Ru-for-Cu substitution at the coincidence-site-lattice interface of θ-CuAl₂(001) (Al-terminated) and TaN(0001) (WC-type, Ta-terminated) (substituting on the most open Cu site, one solute atom per 1.08 nm², matched at 3:15 surface cells, rotated by 15°, TaN strained by 0.1% and -3.7%) was studied in r²SCAN (remark: not checked against measurements; an idealized interface, with no sites tried inside the TaN), where its segregation energy from a substitutional site in bulk CuAl2 (negative if bound) equals -0.45 eV.